Calculated properties

PtPdSi2 in #11 / PET-OMat-S (machine-learned potential) / E_f: -0.61 eV atom⁻¹
WB4 (tungsten tetraboride) in #71, V_W^× center, biaxially strained by +1.5% in the (001) plane, cell of 40 atoms / PBEsol / mean outward NN displacement Δr around the defect: -0.057 Å / largest displacement of a host atom: 0.083 Å
Si3Ge5 in P-43m / r²SCAN / S-wave velocity of the polycrystalline material: 3.775 km/s / θD from elastic constants: 444.2 K
ZrSnS4 in Imma / PBE (remark: doubtful: it includes the strain energy of another functional's geometry) / E_f: -0.89 eV atom⁻¹